## AgCu<sub>5</sub>Pt<sub>4</sub> (space group Pmmm)
r2SCAN meta-GGA results
plasma frequency ω<sub>p</sub>: 5.90 eV
root-mean-square Fermi velocity: 5.98 ×10⁵ m/s
ρ<sub>0λ</sub> product: 9.46 ×10⁻¹⁶ Ω m²
smallest intraband plasma frequency: 5.14 eV
Drude plasma energy (maximum over directions): 6.76 eV
figure of merit ρλ along the optimal transport axis: 6.47 ×10⁻¹⁶ Ω m²

## Zr<sub>2</sub>Si (dizirconium silicide) (space group P-62m)
r2SCAN meta-GGA results
K<sub>0</sub>: 130 GPa

## MoTlF<sub>6</sub> (space group C2/m)
r2SCAN+U results
thallium electric field gradient (V<sub>zz</sub>): 3.80 ×10²¹ V/m²
asymmetry parameter η of the Tl EFG tensor: 0.80
molybdenum electric field gradient (V<sub>zz</sub>): 17.5 ×10²¹ V/m²
asymmetry parameter η of the Mo EFG tensor: 0.19
Mo quadrupolar coupling constant C<sub>Q</sub> (absolute value): 9.29 MHz
highest-frequency Mo NQR line: 2.77 MHz

## In<sub>5</sub>CoHf (space group P4/mmm)
r2SCAN meta-GGA results
dip position in the reflection spectrum: 650 nm
R at the reflectance dip: 51 %

## CuFeO3 (space group R-3)
r2SCAN+U results
hull distance: 32 meV/atom
mass density: 5.70 g cm⁻³

## SnCrCsF<sub>6</sub> (space group Cm)
r2SCAN+U results
electron m* (∥ b): 4.1 m0
electron effective mass m<sub>e</sub>* at 6° from a: 6.9 m0
electron effective mass at 6° from the normal to the ab plane: 11 m0

## Cu<sub>2</sub>NiLa<sub>2</sub> (space group C2/m)
r2SCAN meta-GGA results
formation enthalpy: -0.22 eV/atom

## Bi<sub>2</sub>AuRb<sub>3</sub> (space group C2/c)
r2SCAN+rVV10 results
minimum Au–Bi interatomic distance: 2.74 Å
minimum Rb–Au interatomic distance: 3.37 Å